Calculated properties

We ran DFT-r2SCAN on PtPdSr₂N₂ (space group Pmmm, No. 47) and found that its absorption of a small sphere in water (400 to 700 nm) is 24 μm²/μm³ and its absorption of a small sphere in water (700 to 1350 nm) is 11 μm²/μm³.